C<sub>6</sub>H<sub>14</sub>Cl<sub>2</sub>N<sub>8</sub>Sn in P2<sub>1</sub>/c / r2SCAN+rVV10 / tin 5s occupation number per atom: 1.1 / occupied Sn 5s band centre relative to the VBM: -6.42 eV / tin 5p occupation number per atom: 1.4 / occupied Sn 5p band centre relative to the VBM: -3.52 eV / carbon 2p occupation number per atom: 2.9 / occupied C 2p band centre relative to the VBM: -4.46 eV
HfPd<sub>2</sub>Zn in I4/mmm / r²SCAN / ε<sub>2</sub>^inter(3 eV): 16 / ε<sub>2</sub>^inter(5 eV): 11
Ga<sub>2</sub>HfNb in Amm2 / r²SCAN (remark: metallic, and in good metals electrons carry most of the heat) / Pugh's ductility index (B/G): 2.02 / speed of longitudinal sound waves: 5.02 km s⁻¹ / S-wave velocity V<sub>S</sub>: 2.75 km s⁻¹ / mean acoustic wave velocity: 3.06 km s⁻¹ / θ<sub>Debye</sub>: 352 K / minimum lattice thermal conductivity: 0.87 W/m-K
BaPdCl6 in C2/c / r2SCAN+rVV10 / barium 5p occupation number per atom: 6.0 / occupied Ba 5p band centre relative to the VBM: -10.69 eV / palladium 4d occupation number per atom: 8.2 / occupied Pd 4d band centre relative to the VBM: -3.47 eV / chlorine 3p occupation number per atom: 5.4 / occupied Cl 3p band centre relative to the VBM: -1.59 eV
SrPt2SnBi in P21/m / r2SCAN+rVV10 / ε<sub>1</sub> at 633 nm: -5.9 / optical dielectric constant (imaginary part, 633 nm): 15
Hf3Zr2In3 in Pmmm / r²SCAN / CIE L*: 76 / CIELAB a* (+ red, − green): 1 / b* value: 4 / chroma C*: 5
C16H12Cl2O4 in P-1 / r2SCAN+rVV10 shifted to the HSE06 gap / long-wavelength refractive index: 1.77 / electronic part of the relative permittivity (ε<sub>el</sub>): 3.12 / refractive index at a wavelength of 589 nm: 1.81 / Δn(λ → ∞): 0.228 / birefringence value (Δn) at λ = 589 nm: 0.251 / Abbe number (ν<sub>d</sub>): 22
Mo<sub>5</sub>Nb in Cmmm / r²SCAN / shear modulus G: 114 GPa / Young's modulus E: 298 GPa / Poisson ratio: 0.31 / ρ<sub>calc</sub>: 9.92 g cm⁻³ / bulk modulus under hydrostatic loading: 256 GPa / universal anisotropic index: 0.34
Ag<sub>2</sub>AuCl<sub>8</sub>Np in P-1, recoil-free γ-ray resonance absorption by neptunium-237 / r²SCAN / isomer shift at Np nuclei (NpAl<sub>2</sub> standard): -4 mm/s
As<sub>2</sub>ClCu in R3m / HSE06 / calculated bandgap: 1.04 eV
Pt5Ga3 in Pbam / r²SCAN / ε<sub>2</sub>^inter(0.5 eV): 22 / ε<sub>2</sub>^inter(0.75 eV): 23 / ε<sub>2</sub>^inter(1 eV): 36 / ε<sub>2</sub>^inter(1.25 eV): 42 / ε<sub>2</sub>^inter(1.5 eV): 43 / ε<sub>2</sub>^inter(2 eV): 25
AgAtIn<sub>2</sub>Te<sub>3</sub> in Cm / r2SCAN+rVV10 / atomic volume: 36.5 A^3/atom
Ag<sub>3</sub>InSn<sub>2</sub> in Cmcm / r²SCAN / Drude plasma frequency: 5.98 eV / v<sub>F</sub>,rms: 10.2 ×10⁵ m/s / ρ<sub>0λ</sub> product: 14.9 ×10⁻¹⁶ Ω m² / smallest principal plasma frequency: 5.84 eV / Drude plasma energy (maximum over directions): 6.10 eV / resistivity–mean free path product along the best axis: 14.1 ×10⁻¹⁶ Ω m²
BiIrS in P21/c / r²SCAN / mean Bader effective charge Q<sub>B</sub> of Bi: 0.67 e / mean Bader effective charge Q<sub>B</sub> of Ir: -0.12 e / mean Bader effective charge Q<sub>B</sub> of S: -0.54 e
Ni2Pt9Au in P4/mmm / r²SCAN / formation energy per atom: -0.04 eV atom⁻¹
InMn<sub>8</sub>Ti<sub>3</sub> in Cm / r²SCAN / stiffness matrix element C<sub>44</sub>: 63.5 GPa / stiffness matrix element C<sub>55</sub>: 68.5 GPa / stiffness matrix element C<sub>66</sub>: 77.8 GPa / stiffness matrix element C<sub>15</sub>: -5.2 GPa / stiffness matrix element C<sub>25</sub>: 0.9 GPa / stiffness matrix element C<sub>35</sub>: 3.7 GPa
CuF<sub>2</sub>ITl in P2<sub>1</sub>/m / r2SCAN shifted to the HSE06 gap / n(589 nm) nearly ⊥ ab: 2.40 / index of refraction for b-polarized light (589 nm): 3.41 / real part of the refractive index at 589 nm with the electric field 9° off the a axis: 3.53
CoGaPdTi in F-43m / r²SCAN / mean Bader effective charge Q<sub>B</sub> of Ti: 1.43 e / mean Bader effective charge Q<sub>B</sub> of Co: -0.38 e / mean Bader effective charge Q<sub>B</sub> of Pd: -1.15 e / mean Bader effective charge Q<sub>B</sub> of Ga: 0.10 e
IrRhSi<sub>2</sub>Y<sub>2</sub> in Pmc2<sub>1</sub> / r²SCAN / Drude plasma frequency: 2.69 eV / v<sub>F</sub>,rms: 3.77 ×10⁵ m/s / ρ<sub>0λ</sub> product: 27.2 ×10⁻¹⁶ Ω m² / smallest principal plasma frequency: 2.27 eV / Drude plasma energy (maximum over directions): 3.13 eV / resistivity–mean free path product along the best axis: 19.6 ×10⁻¹⁶ Ω m²
Ni<sub>4</sub>Pt<sub>5</sub>W in P4/mmm / r²SCAN / formation energy per atom: -0.15 eV atom⁻¹
CoRh<sub>3</sub> in P6<sub>3</sub>/mmc / r²SCAN / formation energy per atom: 0.00 eV atom⁻¹
C17H8Fe2O5 in P-1 / r2SCAN+rVV10 shifted to the HSE06 gap / absorption threshold for vertical transitions at α = 1 μm⁻¹: 2.94 eV / calculated absorption onset relative to the band gap: 0.00 eV / absorption threshold for vertical transitions at α = 10 μm⁻¹: 2.98 eV / α<sub>direct</sub> at λ = 589 nm: 0.00 per μm / ideal solar cell efficiency for a 0.5 μm thick absorber with direct absorption only: 5.1 %
Al<sub>2</sub>Cu<sub>4</sub>MgTi in P4/mmm / r²SCAN (remark: metallic, and in good metals electrons carry most of the heat) / Pugh's ductility index (B/G): 2.03 / speed of longitudinal sound waves: 5.94 km s⁻¹ / S-wave velocity V<sub>S</sub>: 3.24 km s⁻¹ / mean acoustic wave velocity: 3.61 km s⁻¹ / θ<sub>Debye</sub>: 450 K / minimum lattice thermal conductivity: 1.2 W/m-K
CEu<sub>2</sub>GeIr<sub>2</sub> in Immm / r²SCAN / reflectance (λ = 450 nm): 33 % / reflectance (λ = 550 nm): 41 % / reflectance (λ = 633 nm): 46 % / reflectance (λ = 650 nm): 47 %